DFT results

compound & space group & experiment & theory & result \\
\hline
ZnO (zinc oxide) & - & electron mass = 0.28 m_e (hexagonal (C6v), single crystal), hole mass = 0.59 m_e (wurtzite) & r2SCAN & lightest principal electron mass 0.20 m_0; m*$_{e}$ along the heaviest axis 0.21 m_0; energy of the next band above the CBM at the same k-point, relative to the CBM 4.65 eV; closest approach in energy of the next band to the lowest conduction band in the vicinity of the CBM 4.51 eV; magnitude of the exchange splitting of the conduction band edge 0.00 eV; smallest principal effective mass of holes 1.63 m_0 \\
BaAg2SnS4 & I222 & - & a calculation of effective masses (r²SCAN on HSE06's structure, without spin-orbit coupling) & lightest principal electron mass 0.23 m_0; m*$_{e}$ along the heaviest axis 0.46 m_0; electron effective mass for density of states calculations 0.31 m_0; energy of the next band above the CBM at the same k-point, relative to the CBM 1.84 eV; closest approach in energy of the next band to the lowest conduction band in the vicinity of the CBM 1.65 eV; magnitude of the exchange splitting of the conduction band edge 0.00 eV \\
CaGa$_{4}$O$_{7}$ & C2/c & - & r2SCAN & lightest principal electron mass 0.37 m_0; m*$_{e}$ along the heaviest axis 0.39 m_0; energy of the next band above the CBM at the same k-point, relative to the CBM 2.95 eV; closest approach in energy of the next band to the lowest conduction band in the vicinity of the CBM 2.73 eV; magnitude of the exchange splitting of the conduction band edge 0.00 eV; smallest principal effective mass of holes 1.00 m_0 \\
TlIn$_{3}$S$_{5}$ & C2/m & - & r2SCAN & lightest principal electron mass 0.36 m_0; m*$_{e}$ along the heaviest axis 5.85 m_0; energy of the next band above the CBM at the same k-point, relative to the CBM 0.60 eV; closest approach in energy of the next band to the lowest conduction band in the vicinity of the CBM 0.37 eV; magnitude of the exchange splitting of the conduction band edge 0.00 eV; smallest principal effective mass of holes 1.04 m_0 \\
Sc$_{2}$MoO$_{6}$ & P321 & - & r²SCAN+U & lightest principal electron mass 1.52 m_0; m*$_{e}$ along the heaviest axis 2.56 m_0; energy of the next band above the CBM at the same k-point, relative to the CBM 0.48 eV; closest approach in energy of the next band to the lowest conduction band in the vicinity of the CBM 0.28 eV; magnitude of the exchange splitting of the conduction band edge 0.00 eV; smallest principal effective mass of holes 3.57 m_0 \\
TmP$_{5}$ (thulium pentaphosphide) & P2$_{1}$/m & - & r²SCAN+rVV10 & lightest principal electron mass 0.35 m_0; m*$_{e}$ along the heaviest axis 0.86 m_0; energy of the next band above the CBM at the same k-point, relative to the CBM 0.98 eV; closest approach in energy of the next band to the lowest conduction band in the vicinity of the CBM 0.73 eV; magnitude of the exchange splitting of the conduction band edge 0.00 eV; smallest principal effective mass of holes 0.55 m_0 \\